Computed values

When Si substituting for P in Ba2AuP [R3m] (1 in 7) is calculated with r2SCAN+D3(BJ)-ATM, the cell spin magnetic moment is 1 μ_B and the highest spin magnetic moment among all atomic sites is 0.145 μ_B.